First-principles data

Q: What does r²SCAN give for the (0001) facet of β-silicon nitride (No. 176) (film thickness 5.8 Å)?
A: The E_vac − E_VBM is 6.43 eV.

Task: estimate the HSE result for the (110) surface of CsCl-type CsH (Pm-3m) (5.4 Å film).
Answer: E_vac − E_VBM 3.44 eV

Task: estimate the LDA result for the (110) facet of InN5Sc3Y (No. 107) (film thickness 9.2 Å).
Answer: E_vac − E_VBM 3.84 eV

Q: What does r²SCAN+D3(BJ) give for a freestanding sheet of S3SeSn2 (No. 8) (3 monolayers) (remark: doubtful)?
A: The E_vac − E_VBM is 6.32 eV.